DFT results

Compound; Symmetry; System; Method; Atomic volume [Å³/atom]
TlZnInCl6; No. 149; -; DFT (PBEsol); 28.0
layered LiMoO2; No. 166; at 4 GPa; HSE06 hybrid DFT; 8.6
In2Ga2NAs3; No. 8; -; PBE0; 21.9
PtTeO4; No. 82; -; r2SCAN meta-GGA; 14.9
Ge3S2Se3Te; No. 156; -; DFT-LDA; 21.5
ordered Mg0.5Cd0.5S0.5Te0.5; No. 160; +1% biaxial strain in the (0001) plane; PET-OMAD-S (machine-learned potential); 28.6
ReNi5; P-62m; -; OFR2; 11.0
LaIrGa3; I4mm; -; N12; 19.2